DFT results

Task: estimate the r2SCAN result for tetragonal Ru3ZnSiGe (space group #139) (remark: doubtful: the cell and its end members may not have kept one structure).
Answer: Ru3ZnSi2–Ru3ZnGe2 mixing energy (P4/mmm endmembers as reference) 15.55 meV/atom